Q: What does r2SCAN+rVV10 give for Cu2Te3 (C2/m)?
A: The formation energy is 0.00 eV per atom.

Q: What does DFT (r2SCAN) give for Zr10MnBi5 (I422)?
A: The formation energy is -0.42 eV per atom.

Q: What does DFT (r2SCAN) give for ordered Ta2.5Nb2.5Mo (C2/m)?
A: The formation energy is -0.05 eV per atom.

Q: What does r2SCAN+U give for Mn5Si4O14 (P-1)?
A: The formation energy is -2.56 eV per atom.